Computed values

With PET-OMat-S (machine-learned potential), we obtain for the neutral Ca vacancy (VCa) in Ca4 Mg1 (I4/m, No. 87) (25-atom cell, Ca-rich) an E_f of 0.81 eV.
Calculations on the (0001) face of D019 Co3Pt (4.1 Å film) with TASK yield a total magnetic moment per atom of 1.71 μB per atom.
Calculations on the (010) face of Au1 Ba1 Sc1 Se3 (P2_1/m, No. 11) (4.1 Å film) with LDA (remark: doubtful: it includes the strain energy of another functional's geometry) yield a surface energy of 0.50 J/m^2.
Calculations on Te substituting for Ag (5-fold site) in Ag6GeSO8 (I41/amd) (1 in 12) with r2SCAN yield a substitution energy of 0.26 eV.
With r2SCAN, we obtain for a neutral Co antisite on the Pd site (CoPd) in Co2 Ge2 Pd1 Pt1 (P4mm, No. 99) (24-atom cell, from the pure elements) an E_f of 0.67 eV.
Calculations on a neutral N interstitial (N_i) in Al12 Ga3 Zn1 (P4/mmm, No. 123) (32-atom cell) with r2SCAN yield a maximum host-atom displacement Δr_max of 0.484 Å.
With r2SCAN, we obtain for In3 O6 V1 (R3, No. 146) an average volume per atom of 12.1 Å3/atom.
Calculations on Ba4 Bi3 Li1 O12 (Im-3m, No. 229) with HSE06 yield an a-axis lattice constant of 8.481 Å, a density of 7.486 g/cm³, a mean nearest-neighbor separation of 2.248 Å and an average bond length from Ba to its 12 closest atoms of 3.000 Å.
With PBEsol, we obtain for Ca3 O7 Sn2 (Cmc2_1, No. 36) a calculated largest Eg near the Fermi energy of 2.776 eV and a calculated E_LUMO − E_HOMO of 2.776 eV.
With HSE06, we obtain for a neutral Ni antisite on the Br site (NiBr) in Br1 C2 Cs1 N2 Ni1 (I4/mmm, No. 139) (28-atom cell) a calculated largest Eg near the Fermi energy of 1.342 eV, a calculated E_LUMO − E_HOMO of 1.342 eV, a net spin magnetisation per cell of 5 μ_B and a highest spin magnetic moment among all atomic sites of 1.718 μ_B.
With r2SCAN, we obtain for Na substituting for Nb in NbPt2 (Immm) (1 in 9) (remark: doubtful) a substitution energy of 2.98 eV.
Calculations on the (010) face of Fe1 Ni5 (Cmmm, No. 65) (15.6 Å film) with PBEsol yield a surface energy of 2.58 J/m^2.
With HSE12, we obtain for the (11-20) face of Bi2 Ca1 Li2 Na2 (R-3m, No. 166) (12.3 Å film) a calculated minimum direct energy gap of 1.131 eV.
With PET-MAD-S 1.6 (machine-learned potential), we obtain for a neutral Hf antisite on the Nb site (HfNb) in Hf1 N4 Nb1 Ta2 (P3m1, No. 156) (32-atom cell, from the pure elements) an E_f of -1.23 eV.
With LDA, we obtain for an isolated sheet of Hf1 S1 Se3 Zr1 (Cm, No. 8) (1 layer) a CBM depth below vacuum of 5.46 eV.
With OFR2, we obtain for the (001) face of rubidium tin trichloride (P2_1/m, No. 11) (7.8 Å film) a surface energy of 0.09 J/m^2.